First-principles data

We ran ωB97M-V/SMD//B3LYP-D4 on the aqueous cleavage of the Si-O bond of Si(OH)3-OC2H5 (a cluster model of deposited SiO2) by acid hydrolysis with H3O⁺ (3 further explicit waters, etchant at 1 mol/L, associative path) (remark: this method missed its lab check; probably too high, as the hydronium must stay beside the bond) and found that its electronic energy of the entrance-channel complex relative to the separated-reactant asymptote is -45.7 kJ mol⁻¹, its electronic energy change from the isolated reactants to the first TS (silicon–oxygen bond formation and hydrogen transfer) is -0.4 kJ mol⁻¹, its electronic energy of the adduct intermediate relative to the separated reactants is -15.2 kJ mol⁻¹, its E_elec(TS2, Si–O breaking and H transfer) − E_elec(separated reactants) is -4.7 kJ mol⁻¹ and its electronic energy ΔE of the product complex referenced to the free reactants is -48.3 kJ mol⁻¹.

When the aqueous oxidation of the Ge-Ge bond of GeH(SiH3)2-GeH3 (a cluster model of SiGe) by HO2⁻ (3 further explicit waters, etchant at 1 mol/L, multistep oxidation) is calculated with ωB97M-V/SMD//B3LYP-D4 (remark: this method missed its lab check), the electronic energy of the entrance-channel complex relative to the separated-reactant asymptote is -26.6 kJ mol⁻¹, the electronic energy of the first transition state relative to the separated reactants (Ge-O forms and Ge-Ge breaks) is 32.8 kJ/mol, the electronic energy of the intermediate relative to the separated reactants (with the bond broken and nothing in its place) is 9.2 kJ/mol, the electronic energy of the second transition state relative to the separated reactants (Ge-O forms and O-O breaks) is 71.2 kJ/mol and the electronic energy ΔE of the product complex referenced to the free reactants is -363.2 kJ mol⁻¹.

We ran ωB97M-V/SMD//B3LYP-D4 on the aqueous Ge(GeH3)3–H + F⁻ reaction (Ge–H scission, cluster model of germanium) (3 further explicit waters, etchant at 1 mol/L, direct path with no adduct) (remark: this method missed its lab check) and found that its electronic energy of the entrance-channel complex relative to the separated-reactant asymptote is -25.2 kJ mol⁻¹, its electronic energy of the transition state relative to the separated reactants (Ge-F forms, Ge-H breaks and H transfer) is 124.3 kJ/mol and its electronic energy ΔE of the product complex referenced to the free reactants is 26.8 kJ mol⁻¹.

We ran ωB97M-V/SMD//B3LYP-D4 on Si-H bond breaking by aqueous HF2⁻ etchant on silicon (SiH(SiH3)2-H cluster model) (no further explicit waters, etchant at 1 mol/L, associative path) (remark: this method missed its lab check; with so few waters the separated reactants lie too high, so the etchant seems too reactive) and found that its electronic energy of the entrance-channel complex relative to the separated-reactant asymptote is -14.2 kJ mol⁻¹, its electronic energy change from the separated reactants to the first transition state (forming the Si-F bond) is 36.0 kJ mol⁻¹, its electronic energy of the adduct intermediate relative to the separated reactants is 13.4 kJ mol⁻¹, its Eel(TS2, Si–H breaking and H transfer) − Eel(separated reactants) is 30.9 kJ mol⁻¹ and its electronic energy ΔE of the product complex referenced to the free reactants is -84.9 kJ mol⁻¹.

When the scission of the Si-N bond of Si(OH)3-NH2 (a Si3N4 model cluster) by HF2⁻ in aqueous solution (3 further explicit waters, etchant at 1 mol/L, associative path) is calculated with ωB97M-V/SMD//B3LYP-D4 (remark: this method missed its lab check), the electronic energy of the entrance-channel complex relative to the separated-reactant asymptote is -61.2 kJ mol⁻¹, the electronic energy change from the separated reactants to the first transition state (forming the Si-F bond) is -49.8 kJ mol⁻¹, the electronic energy of the adduct intermediate relative to the separated reactants is -112.3 kJ mol⁻¹, the relative electronic energy of TS2 (Si-N scission, separated reactants as zero) is -89.8 kJ mol⁻¹ and the electronic energy ΔE of the product complex referenced to the free reactants is -117.2 kJ mol⁻¹.

We ran ωB97M-V/SMD//B3LYP-D4 on the splitting of the silicon model compound Si(SiH3)3-SiH3 at the Si-Si bond by the OH⁻ anion in water (3 further explicit waters, etchant at 1 mol/L, direct path with no adduct) (remark: this method missed its lab check) and found that its electronic energy of the entrance-channel complex relative to the separated-reactant asymptote is -21.0 kJ mol⁻¹, its electronic energy of the first transition state relative to the separated reactants (Si-O forms, Si-Si breaks and H transfer) is -0.7 kJ/mol, its ΔE_elec of the intermediate (bond ruptured, new substituent on the central atom) relative to infinitely separated reactants is -29.2 kJ mol⁻¹, its TS2 electronic energy (H transfer, vs. free reactants) is 6.3 kJ mol⁻¹ and its electronic energy ΔE of the product complex referenced to the free reactants is -100.5 kJ mol⁻¹.

When the breaking of the Si-O bond in a cluster model of SiO2, Si(OSiH3)2(OH)-OH, on reaction with HF in the aqueous phase (3 further explicit waters, etchant at 1 mol/L, associative path) is calculated with ωB97M-V/SMD//B3LYP-D4 (remark: this method missed its lab check), the electronic energy of the entrance-channel complex relative to the separated-reactant asymptote is -38.1 kJ mol⁻¹, the electronic energy change from the isolated reactants to the first TS (silicon–fluorine bond formation and hydrogen transfer) is -10.7 kJ mol⁻¹, the electronic energy of intermediate 1 (adduct) referenced to the infinitely separated reactants is -35.2 kJ mol⁻¹, the TS2 electronic energy (2 × H transfer, vs. free reactants) is -14.0 kJ mol⁻¹, the E_elec rel. to isolated reactants (2nd intermediate, adduct) is -44.5 kJ mol⁻¹ and the third-step (Si–O bond scission) transition-state electronic energy relative to the reactants at infinite separation is -34.3 kJ mol⁻¹.

We ran ωB97M-V/SMD//B3LYP-D4 on Ge–Ge bond oxidation in GeH2F-GeH3 (a germanium cluster model) by H2O2 in aqueous solution (3 further explicit waters, etchant at 1 mol/L, multistep oxidation) (remark: this method missed its lab check) and found that its electronic energy of the entrance-channel complex relative to the separated-reactant asymptote is -29.2 kJ mol⁻¹, its relative electronic energy of TS1 (Ge–O formation and 2 H transfers, separated reactants taken as zero) is 16.1 kJ mol⁻¹, its electronic energy of the adduct intermediate relative to the separated reactants is 14.7 kJ mol⁻¹, its electronic energy of the second transition state relative to the separated reactants (2 Ge-O bonds form, Ge-Ge breaks and O-O breaks) is 82.0 kJ/mol and its electronic energy ΔE of the product complex referenced to the free reactants is -408.7 kJ mol⁻¹.